First-principles data

[ωB97M-V//r2SCAN+rVV10] GaF₃(011̄2) carrying one additional GaF₃ formula unit, reaction Ga* + F* + CH3OH(g) → Ga(OCH3)* + HF(g) at the added Ga atom (originally bonded to 6 F), lateral cell area of 2.01 nm² (remark: not checked against measurements; a state may be metastable): reaction energy of the ligand's uptake = -0.45 eV
[ωB97M-V//r2SCAN+rVV10] fluorinated m-HfO₂(1̄11) with 18.3 F/nm², reaction Hf* + pyridine(g) → Hf(py)* (py = pyridine) at a top Hf atom (originally bonded to 6 F; already out on the surface, 6.3 Å from its lattice site), with surface reconstruction, 1.31 nm² surface cell (remark: not checked against measurements; the surface has many rebuilt forms, and lower ones may exist; the surface is metastable, as it has a lower form): reaction energy of the ligand's uptake = -1.80 eV
[r2SCAN+rVV10] fluorinated (111)-oriented slab of bixbyite In₂O₃ with 3.4 × 10¹⁴ fluorine atoms per cm², reaction In* + F* + Htfac(g) → In(tfac)* + HF(g) (tfac = trifluoroacetylacetonate) at a top In atom (originally bonded to 3 O and 3 F), lateral cell area of 1.78 nm² (remark: not checked against measurements; a state may be metastable): reaction energy of the ligand's uptake = -0.26 eV
[r2SCAN+rVV10] (1̄11) HfF₄, reaction Hf(C2H5)* + F* + C2H6(g) → Hf(C2H5)2* + HF(g) at a top Hf atom (originally bonded to 6 F), lateral cell area of 1.78 nm² (remark: not checked against measurements): reaction energy of the ligand's uptake = 2.45 eV
[HSE06-D3(BJ)//r2SCAN+rVV10] F-covered GaN(0001) having three F atoms for each four uppermost Ga, reaction Ga(Me2amd)* + F* + H(Me2amd)(g) → Ga(Me2amd)2* + HF(g) (Me2amd = N,N'-dimethylacetamidinate) at a top Ga atom (originally bonded to 3 N and 3 F), lateral cell area of 1.40 nm² (remark: not checked against measurements; a state may be metastable; the polar slab has an unscreened field): reaction energy of the ligand's uptake = 2.68 eV
[RPBE//r2SCAN+rVV10] amorphous form of HfF₄, reaction HfH3* + F* + SiH4(g) → HfH4* + SiH3F(g) at a top Hf atom (originally bonded to 6 F), lateral cell area of 1.39 nm² (remark: not checked against measurements; includes a rearrangement of the surface; one site of one small amorphous model): reaction energy of the ligand's uptake = 1.13 eV